First-principles data

crystal; space group; theory; mass of iodine liberated in step 1 relative to initial sample mass [%]
SrIn2I8; I422; r²SCAN+rVV10; 28.6